First-principles data

| Compound | Space group | Theory | Result |
|---|---|---|---|
| LiMnP | Fddd | r2SCAN+rVV10 | mh* along the lightest direction 0.80 m_0; hole effective mass in the heaviest direction 4.71 m_0; density of states effective mass of holes mdh 1.47 m_0; VB1–VB2 splitting at the VBM 0.10 eV; minimum energy spacing between the highest and second-highest valence bands near the band edge 0.06 eV; energy separation between the VBM and the opposite-spin valence band edge 0.00 eV |
| CuCr2Se2SCl | P41 | r2SCAN | mh* along the lightest direction 1.57 m_0; hole effective mass in the heaviest direction 9.56 m_0; density of states effective mass of holes mdh 2.84 m_0; VB1–VB2 splitting at the VBM 0.15 eV; minimum energy spacing between the highest and second-highest valence bands near the band edge 0.05 eV; energy separation between the VBM and the opposite-spin valence band edge 0.23 eV |
| LaAgO₂ | P6₃/mmc | r2SCAN | mh* along the lightest direction 3.41 m_0; hole effective mass in the heaviest direction 4.81 m_0; density of states effective mass of holes mdh 19.01 m_0; VB1–VB2 splitting at the VBM 0.03 eV; minimum energy spacing between the highest and second-highest valence bands near the band edge 0.00 eV; energy separation between the VBM and the opposite-spin valence band edge 0.00 eV |
| rhombohedral La₂NiMnO₆ | R3̄ | r2SCAN+U | mh* along the lightest direction 0.92 m_0; hole effective mass in the heaviest direction 0.95 m_0; density of states effective mass of holes mdh 2.46 m_0; VB1–VB2 splitting at the VBM 0.09 eV; minimum energy spacing between the highest and second-highest valence bands near the band edge 0.02 eV; energy separation between the VBM and the opposite-spin valence band edge 0.61 eV |
| GeO2 | I-4m2 | a calculation of effective masses (r2SCAN on HSE06's structure, without spin-orbit coupling) | mh* along the lightest direction 16.54 m_0; hole effective mass in the heaviest direction 22.68 m_0; density of states effective mass of holes mdh 13.80 m_0; VB1–VB2 splitting at the VBM 0.08 eV; minimum energy spacing between the highest and second-highest valence bands near the band edge 0.00 eV |
| LiCaBi | P-62m | a calculation of effective masses (r2SCAN on HSE06's structure, without spin-orbit coupling) | mh* along the lightest direction 0.30 m_0; hole effective mass in the heaviest direction 0.63 m_0; density of states effective mass of holes mdh 0.59 m_0; VB1–VB2 splitting at the VBM 0.04 eV; minimum energy spacing between the highest and second-highest valence bands near the band edge 0.00 eV |
| K₃NaW₂Tc₂O₁₂ | I4̄2d | r2SCAN+rVV10 | mh* along the lightest direction 0.52 m_0; hole effective mass in the heaviest direction 7.41 m_0; density of states effective mass of holes mdh 9.27 m_0; VB1–VB2 splitting at the VBM 0.00 eV; minimum energy spacing between the highest and second-highest valence bands near the band edge 0.00 eV; energy separation between the VBM and the opposite-spin valence band edge 0.00 eV |